Computed values

hexagonal gallium nitride, Sc dopant on a Ga site next to a Be interstitial, charge +2, atom: Sc with 4 N at 2.05 to 2.16 Å, part of the defect by r2SCAN → net Bader charge on Sc in the ground state 1.89 e
palladium silicide (P$\bar{6}$2m), Sc dopant on a Si site, lowest-energy inequivalent site by r2SCAN → q$_{Bader}$(Sc) 1.63 e, magnetic moment on the Sc atom 0 μ_B, V$_{rel}$ 9.0 Å³, minimum Sc-Pd distance 2.56 Å, minimum Sc-Si distance 3.31 Å
ordered Hf$_{0.5}$Zr$_{0.5}$O$_2$ (Pc), Sc dopant on a Hf site next to a Sr dopant on a Hf site, polar orthorhombic phase, Hf and Zr in alternate (001) planes, charge -1, atom: Sc with 8 O at 2.00 to 2.71 Å, part of the defect by r2SCAN → net Bader charge on Sc in the ground state 2.09 e
TaSi2 (P6222), Sc on Si's site by r2SCAN → q$_{Bader}$(Sc) 1.38 e, magnetic moment on the Sc atom 0 μ_B, V$_{rel}$ 10.2 Å³, minimum Sc-Si distance 2.64 Å, minimum Sc-Ta distance 2.74 Å